Simulation summary

Within ωB97M-V/SMD//B3LYP-D4, Al-As bond oxidation in an aqueous medium with H$_{2}$O$_{2}$ as the oxidizing agent (AlAs represented by an Al(OH)$_{2}$(H$_{2}$O)-AsH$_{2}$ cluster) (reactants plus 3 explicit H2O, etchant conc. 1 M, multistep oxidative route) (remark: this method missed its lab check; the change with temperature is unreliable; the metal has fewer neighbors than in many solids, so may react far more easily than its film; the metal may hold too few waters; ωB97M-V's barriers on metals are below measured ones) is found to have a Gibbs free energy barrier at 80 °C (largest rise from the reactants or any preceding minimum) of 63.6 kJ mol⁻¹ and a log10 of the reaction rate per bond in 1/s from the Eyring equation at 80 °C with 1 M etchant of 3.5.

Within ωB97M-V/SMD//B3LYP-D4, the aqueous cleavage of the Y-O bond of Y(OH)2(H2O)-OSi(OH)3 (a cluster model of a silicate of Y) by HF (3 further explicit waters, etchant at 1 mol/L, a path on which the metal first binds the new group) (remark: this method missed its lab check; the change with temperature is unreliable; the metal has fewer neighbors than in many solids, so may react far more easily than its film; the metal may hold too few waters; ωB97M-V's barriers on metals are below measured ones; forms with a further bridge, which can be much lower, were left out) is found to have a Gibbs free energy barrier at 80 °C (largest rise from the reactants or any preceding minimum) of 37.3 kJ mol⁻¹ and a log10 of the reaction rate per bond in 1/s from the Eyring equation at 80 °C with 1 M etchant of 7.3.

Within ωB97M-V/SMD//B3LYP-D4, the reaction Si(OH)$_{3}$-OH + H2O (Si–O cleavage, aq) (1 additional explicit water molecule(s), neat water, associative pathway) (remark: this method missed its lab check; the change with temperature is unreliable) is found to have a Gibbs free energy barrier at 80 °C (largest rise from the reactants or any preceding minimum) of 115.6 kJ mol⁻¹, a log10 of the pseudo-first-order Eyring rate constant per bond in s⁻¹ at 80 °C in pure water of -4.2, a Gibbs free energy barrier at 160 °C (largest rise from the reactants or any preceding minimum) of 128.7 kJ mol⁻¹ and a log10 of the pseudo-first-order Eyring rate constant per bond in s⁻¹ at 160 °C in pure water of -2.6.

the oxidative attack of HO$_{2}$⁻ on the Si–Si bond of the Si(OH)$_{3}$–Si(SiH$_{3}$)$_{3}$ cluster model of Si in water (reactants plus 3 explicit H2O, etchant conc. 1 M, multistep oxidative route) was studied in ωB97M-V/SMD//B3LYP-D4 (remark: this method missed its lab check; the change with temperature is unreliable), where its Gibbs free energy barrier at 80 °C (largest rise from the reactants or any preceding minimum) equals 42.0 kJ mol⁻¹ and its log10 of the reaction rate per bond in 1/s from the Eyring equation at 80 °C with 1 M etchant equals 6.7.